DFT results

[r2SCAN] Ni3InSn2 in P6/mmm, (0001) surface plane, non-spin-polarized: surface energy = 1.20 J/m2
[r²SCAN+rVV10] CuInP2Se6 in R-3: incompressibility = 30 GPa
[r²SCAN+rVV10] CuPt-ordered GaAlAs2 in R3m: D_calc = 4.52 g/cc, E_hull (compound itself excluded from the hull) = 3 meV per atom, E_coh per atom = 3.75 eV per atom
[r2SCAN] TiCuSiAs in P4/nmm: D_calc = 6.11 g/cc, E_hull (compound itself excluded from the hull) = 47 meV per atom, E_coh per atom = 4.54 eV per atom, N(EF) = 0.24 per eV per atom
[HSE06] BaMg2Sb2 in P-3m1: calculated lowest direct bandgap = 2.12 eV, calculated band-gap energy (incl. SOC) = 1.15 eV, D_calc = 4.40 g/cc, E_hull (compound itself excluded from the hull) = -111 meV per atom; vs observed: density = 4.47 g/cm³ (Al2CaSi2 type, X-ray density)
[strained cells' levels (r²SCAN, without spin-orbit coupling)] CoScTe in F-43m: DP constant for holes = 2.2 eV
[r2SCAN] Al4SiO8 in C2/m: LTC in the direction of easiest heat flow at 300 K from the phonon Boltzmann equation at the r2SCAN level = 41.48 W m-1 K-1
[anisotropic Eliashberg theory in r²SCAN] Mg2Cu3Be in P63/mmc: anisotropic Eliashberg Tc (r2SCAN, with any spin-orbit correction) = 0.0 K
[Boltzmann equation in r²SCAN+U] Na2Mn3O7 in P-1 (remark: without scattering by spins): average lattice thermal conductivity at 300 K from the Boltzmann transport equation with r2SCAN+U = 7.88 W m-1 K-1, average lattice thermal conductivity at 300 K for a grain size of 50 nm (r2SCAN+U) = 4.0 W m-1 K-1
[r2SCAN] ReMn3As4 in Pm: incompressibility = 92 GPa
[r²SCAN, at 300 K with vibrations] KEuMo2O8 in P-1: vibrationally corrected r²SCAN volume at 300 K = 14.76 Å3/atom
[r2SCAN] Fe5Al4 in I4/mmm: D_calc = 5.53 g/cc, E_hull (compound itself excluded from the hull) = 71 meV per atom, E_coh per atom = 4.36 eV per atom, N(EF) = 0.49 per eV per atom